Computed values

| formula | symmetry | case | measured | functional | remark | result |
|---|---|---|---|---|---|---|
| LaY2IrO7 | Cmcm | - | - | SevenNet-0 (machine-learned potential) | - | incompressibility 138 GPa |
| CaF2 | Fm-3m | Ru atom occupying a Ca lattice site (Ru_{Ca}), 1 in every 8 substituted | undoped CaF2 (Fm-3m): band gap = 12.0 eV (approximate value) | GGA-PBEsol | doubtful | computed maximum bandgap in the neighbourhood of the Fermi energy 1.978 eV |